decomposition of *Mo(C<sub>6</sub>H<sub>6</sub>)(CO)<sub>3</sub> to *Mo(C<sub>6</sub>H<sub>6</sub>)(CO)<sub>2</sub> and *CO on C<sub>6</sub>H<sub>6</sub>-modified Mo(110) (C<sub>6</sub>H<sub>6</sub> coverage 1.7 nm⁻²), supercell area of 1.75 nm² | optB88-vdW//rev-vdW-DF2 (remark: the same calculation in rev-vdW-DF2 missed its lab check on clean surfaces' barriers; the barrier may be too high, as the path starts above the reactants' lowest state) | forward barrier E<sub>a</sub>,fwd, referenced to the adsorbed reactant: 0.68 eV | apparent activation energy relative to the gas-phase reactant: -4.50 eV
reaction Co(tmeda)(CH3)Cl* + H* → Co(tmeda)Cl* + CH4* on Al/Co-terminated CoAl(110), tmeda: tetramethylethylenediamine | RPBE//rev-vdW-DF2 (remark: this method puts whole depositions too far uphill) | ΔE<sub>rxn</sub> (species adsorbed separately): -1.11 eV
Zr substituting for Ta in amorphous TaC, avg. over sites | r2SCAN (remark: not checked against measurements; a learned potential made the glass) | ΔE<sub>sub</sub>, reference: bulk Zr, bulk Ta: -0.68 eV
diffusion of the O self-interstitial along the (-101) twin boundary in monoclinic HfO2, charge -2 | PBEsol (remark: the same calculation in r2SCAN missed its lab check; no finite-size charge correction; may depend on the cell's width) | diffusion barrier along [010]: 1.61 eV | migration barrier along the easiest direction, referenced to bulk: 0.87 eV